DFT results

PbSnO2 [P4/nmm], sheet, 1 layer by PBE+D3(BJ) → cleavage energy 0.46 J/m2
SrPbBr2I2 [C2/m], sheet, 1 layer by PET-OMAD-S+D3(BJ) (machine-learned potential) → cleavage energy 0.27 J/m2